compound & space group & theory & net magnetic moment [μB per atom] \\
\hline
cubic Lu$_{2}$MgO$_{4}$ & Fd$\bar{3}$m & r2SCAN meta-GGA & 0.0 \\